{"formula": "bare alpha-Al₂O₃ (0001)", "case": "I atom (bonded to Al of the surface) of reacted HfI4 (split into HfI3 (on Al and O) and I (on Al)), coverage 0.73 × 10¹⁴ cm⁻²", "xc": "r2SCAN ΔSCF on r2SCAN+rVV10 geometries", "remark": "its lab check passed, but had no case like this; other products may be lower", "I 3d5/2 core-level binding energy (CLBE, from the surface's pre-adsorption vacuum level, aligned to one measured peak) [eV]": 623.64}
{"formula": "amorphous oxide with a metal composition of In:Ga:Zn = 4:1:1", "case": "O atom (bonded to 3 In and 1 Zn; 3.87 Å from the defect) at interstitial H (charge -1; as H on metal; nearest metals In at 1.8 Å, In at 2.0 Å, In at 2.4 Å, In at 3.2 Å and In at 3.6 Å)", "xc": "HSE06 on r2SCAN geometries", "remark": "such values missed their lab check; a learned potential made the glass; the structure isn't a minimum in HSE06; usually not the lowest form at this charge; includes a lasting rearrangement of the glass", "¹⁷O quadrupolar coupling constant C_Q [MHz]": 2.39}
{"formula": "gas-phase reaction NbH(OEt)4 → Nb(OEt)3 + EtOH", "xc": "transition-state theory on r2SCAN-D4//PBE0-D3(BJ)", "remark": "not checked against measurements; the saddle lies below the separated products", "log10 of the high-pressure-limit unimolecular rate constant k∞ in s⁻¹ at 200 °C": -9.1, "log10 of the high-pressure-limit unimolecular rate constant k∞ in s⁻¹ at 300 °C": -5.1, "log10 of the high-pressure-limit unimolecular rate constant k∞ in s⁻¹ at 400 °C": -2.3}
{"formula": "removal of one neutral oxygen atom from RhOCl⁺ in vacuum to leave RhCl⁺", "xc": "ωB97M-V//ωB97X-D3(BJ)", "remark": "not checked against measurements; unsure, as CCSD(T) disagrees; a ground state's spin is unsure", "E_diss at 0 K [eV]": 2.52}
{"formula": "gas-phase dissociative electron attachment e⁻ + SnH2Ph → SnHPh⁻ + H", "xc": "ωB97M-V//ωB97X-D3(BJ)", "remark": "not checked against measurements", "minimum energy thermochemically required for the reaction at 0 K [eV]": 0.73}
{"formula": "organosilica glass (SiCOH) with Si:CH3 = 3:2 (model composition Si₂₇C₁₈O₄₅H₅₄)", "case": "reaction Si-O + H2 → Si-H + H-O of one molecule with one Si-O bond, transition state of the attack on Si with 3 O and 1 C neighbours, at one 1.64 Å bond chosen for a low-lying TS, the departing O joined to 2 Si at 127° to the bond", "xc": "r2SCAN+rVV10", "remark": "the glass is a bond-switching model", "imaginary-mode wavenumber with the rest of the host held rigid [cm-1]": 894, "separation between the Si under attack and the departing O [Å]": 1.87, "distance between the attacked Si and the attacking H of the molecule [Å]": 1.70, "distance between the attacking H of the molecule and the transferred H [Å]": 1.21, "distance between the leaving O and the transferred H [Å]": 1.09}
{"formula": "molybdenum monophosphide", "sg": "P6̄m2, hexagonal", "case": "V_Mo–H complex", "xc": "RPBE on rescaled r2SCAN geometries", "remark": "not checked against measurements", "log₁₀(N_vac/N_host) for a trapped H fraction of 0.5 at T = 100 °C": -7.6, "log₁₀(N_vac/N_host) for a trapped H fraction of 0.5 at T = 400 °C": -4.6, "log₁₀(N_vac/N_host) for a trapped H fraction of 0.5 at T = 800 °C": -3.2}
{"formula": "β-gallium sesquioxide", "sg": "C2/m, monoclinic", "case": "Cr_Ga center, 4i Wyckoff site, 6 O neighbours, mean distance 2.00 Å, most favourable growth conditions, Δμ_Cr = -1.09 eV and Δμ_Ga = -0.17 eV relative to the elemental phases", "xc": "r2SCAN with HSE06 band edges", "remark": "not checked against measurements", "E_form at the VBM (q = +2) [eV]": -2.24, "E_form at the VBM (q = +1) [eV]": -1.65, "E_form at the VBM (q = 0) [eV]": 0.04, "formation energy with the Fermi level at midgap [eV]": 0.04}
{"formula": "Ca3Ag8", "sg": "Im-3m", "case": "r2SCAN structure", "xc": "PBEsol + Boltzmann transport with a constant relaxation time", "remark": "the same calculation in r2SCAN missed its lab check on Hall coefficients for a constant mean free path", "ordinary low-field Hall coefficient RH at 295 K (negative for electrons) [×10⁻¹⁰ m³/C]": -4.57}
{"formula": "H-terminated Si(111) (one H per surface Si atom)", "case": "reaction Si-H* + InMe3 → Si-InMe2* + CH4 (ligand exchange on a hydrogen-ended surface), A_cell = 1.15 nm²", "xc": "rev-vdW-DF2//r2SCAN+rVV10", "remark": "not checked against measurements", "energy barrier relative to the adsorbed reactants [eV]": 1.05, "barrier height measured from the separated reactants [eV]": 0.62, "transition-state energy relative to the adsorbed products [eV]": 2.00, "overall energy barrier including desorption (largest rise from any state to a subsequent one) [eV]": 1.05}
{"formula": "the aqueous cleavage of the Si-Si bond of SiH2F-SiH3 (a cluster model of silicon) by water", "case": "3 further explicit waters, in pure water, an alternative to the lowest path found, associative path", "xc": "ωB97M-V/C-PCM//B3LYP-D4", "remark": "this method missed its lab check", "maximum Gibbs energy rise from the reactants or any minimum to a later transition state at 25 °C [kJ mol⁻¹]": 105.3}
{"formula": "zinc-blende cadmium monosulfide", "sg": "F4̄3m, cubic", "case": "In_Cd center", "xc": "DD-RSH-CAM", "nearest-neighbour In–S distance, charge state +1 [Å]": 2.50, "In off-site displacement, q = +1 [Å]": 0.00}
{"formula": "hydroxylated m-ZrO₂(1̄11) with 4.5 bridging OH/nm²", "case": "band of the rock of CH3 bonded to Si (mixed with the antisymmetric Si-C stretch of CH3 bonded to Si; the 3rd highest in wavenumber of 3 such; 2 modes per cell) at the reacting site after the step O-H* + SiMe3(NMe2) → O-SiMe3* + HNMe2, 1.3 nm² per periodic cell", "xc": "r2SCAN+rVV10", "remark": "the product may have lower forms", "contribution of the assigned motion to the band [%]": 75}
{"formula": "Mo((CH3)3CN)2(N(CH3)2)(NH) adsorbed on Mo/N-terminated β-Mo2N(001)", "xc": "rev-vdW-DF2", "remark": "the program warned about an electronic state", "net charge of the adsorbed species by Bader analysis [e]": -1.56, "adsorbate-induced work function change, one adsorbate per 1.62 nm² [eV]": -0.83, "maximum harmonic vibrational wavenumber of the adsorbate [cm-1]": 3387}
{"formula": "amorphous In-Ga-Zn oxide (In:Ga:Zn = 1:3:6)", "case": "In atom (bonded to 6 O; 3.78 Å from the defect) at an O vacancy (charge 0; the missing O was bonded to 1 Ga and 3 Zn; nearest metals Zn at 1.5 Å, Zn at 1.6 Å, Zn at 1.9 Å, Ga at 2.6 Å and Zn at 3.1 Å)", "xc": "HSE06 on r2SCAN geometries", "remark": "such values missed their lab check, which had only other elements; a learned potential made the glass; includes a lasting rearrangement of the glass", "¹¹⁵In nuclear quadrupole coupling constant (C_Q) [MHz]": -134}
{"formula": "HN(CH₃)₂(a) → CH₃NHCH₂(a) + H(a) on the Cu(111) facet", "xc": "harmonic transition-state theory on RPBE//rev-vdW-DF2", "log10(kf/s⁻¹) at 200 °C": 1.8, "log10(kf/s⁻¹) at 300 °C": 3.9, "log10(kf/s⁻¹) at 400 °C": 5.3, "log10 kb (s⁻¹ per site, unit coverages) at 300 °C": 12.0, "log10 of the probability of reaction per surface impingement from the gas at 300 °C": -13.0}
{"formula": "one In atom on free-standing graphene with a four-atom hole (one C and its three neighbours) whose 6 rim atoms each carry one H", "xc": "RPBE on r2SCAN+rVV10 geometries", "remark": "the same calculation in r2SCAN+rVV10 missed its lab check", "binding energy at the most stable site, relative to the free atom (positive = bound) [eV]": 1.10, "transition-state energy for penetration relative to the free atom [eV]": 1.15, "energy at the most stable site relative to an adatom on the pristine sheet [eV]": -0.73, "energy difference between the penetration transition state and an adatom on the pristine sheet, positive if the transition state is higher [eV]": 1.52}
{"formula": "AlH2(iPr-amd) adsorbed on Al/Ni-terminated NiAl(110)", "case": "iPr-amd: N,N'-diisopropylacetamidinate", "xc": "RPBE//rev-vdW-DF2", "remark": "the same calculation in rev-vdW-DF2 missed its lab check on binding energies", "adsorption Gibbs free energy ΔG_ads(T, p) at T = 200 °C and p = 10 Pa, harmonic approximation [eV]": 0.32, "adsorption Gibbs free energy ΔG_ads(T, p) at T = 300 °C and p = 10 Pa, harmonic approximation [eV]": 0.61, "adsorption Gibbs free energy ΔG_ads(T, p) at T = 400 °C and p = 10 Pa, harmonic approximation [eV]": 0.90}
{"formula": "CH₃CHO(a) → CH₃CO(a) + H(a) on the Rh(111) facet", "xc": "rev-vdW-DF2", "remark": "the saddle is mainly another motion than the bond's breaking", "C–H distance in the transition state, breaking bond [Å]": 1.16, "modulus of the imaginary harmonic frequency of the transition structure on a rigid slab [cm-1]": 239, "net Bader charge on the adsorbate in the activated complex [e]": -0.27, "zero-point energy correction to the forward activation energy [eV]": -0.07}
{"formula": "amorphous InGaZnO4 (cooled at 270 K/ps)", "case": "O atom (of a hydroxyl; neighbours Zn at 1.95 Å (which has 4 O), Zn at 2.11 Å (5 O), In at 2.35 Å (5 O); H at 0.972 Å; 0.97 Å from the defect) at interstitial H (charge -1; as a hydroxyl; nearest metals Zn at 2.4 Å, Zn at 2.5 Å, In at 2.7 Å, In at 2.8 Å and Ga at 3.2 Å)", "xc": "HSE06 ΔSCF on r2SCAN geometries", "remark": "a learned potential made the glass; metals trap two of the electrons, and in HSE06 such forms are almost never as stable as charge +1; without the cell's charged background, about 0.2 eV higher per unit of positive charge", "XPS chemical shift ΔEb of the O 1s level relative to its mean in the defect-free film [eV]": 1.40}
{"formula": "dinickel silicide", "sg": "Pnma, orthorhombic", "xc": "rev-vdW-DF2 in VASP", "heat of formation [eV per atom]": -0.5, "experimental value": "formation enthalpy -33.5 kcal/mol (298 K)"}
{"formula": "gas-phase dissociation NiPr2⁺ (rearranged) → NiPr⁺ (rearranged) + iPr", "case": "parent molecule: diisopropylaminyl radical", "xc": "ωB97M-V//ωB97X-D3(BJ)", "remark": "not checked against measurements", "E_diss at 0 K [eV]": 4.36}
{"formula": "phosphorus atom replacing iridium at the Σ3 [11̄0](112) symmetric tilt grain boundary in IrAl of CsCl type", "case": "one segregated atom for every 0.88 nm² of boundary", "xc": "GGA-PBEsol", "remark": "not checked against measurements", "E_seg at the most stable segregation site, relative to a substitutional site in bulk IrAl (negative if bound) [eV]": -0.93}
{"formula": "transition state in the aqueous cleavage of the Zn-O bond of Zn(OH)(H2O)2-OZn(OH)(H2O)2 (a cluster model of an oxide of In, Ga, Zn or Sn, such as IGZO or ITO) by acid hydrolysis with H3O⁺", "case": "3 further explicit waters, etchant at 1 mol/L, hydrolysis; at this point: Zn-O breaks", "xc": "ωB97M-V/SMD//B3LYP-D4", "IAO atomic charge at the Zn centre [e]": 1.55, "IAO charge on the leaving O [e]": -1.09}